## amorphous In-Ga-Zn oxide (In:Ga:Zn = 2:1:1), O atom (bonded to 1 In, 1 Ga and 2 Zn; to 1 In, 1 Ga and 1 Zn without the defect; 2.65 Å from the defect) at an O vacancy with one H 2.2 Å away (charge -1; as H on metal; the missing O was bonded to 1 In and 2 Ga; the metals nearest to the vacant site are Ga at 1.0 Å, Ga at 1.8 Å, In at 2.7 Å, In at 3.0 Å and Zn at 3.4 Å)
HSE06 on r2SCAN geometries results
remark: such values missed their lab check; a learned potential made the glass; metals trap two of the electrons, and in HSE06 such forms are almost never as stable as charge +1
¹⁷O quadrupolar coupling constant C_Q: 2.75 MHz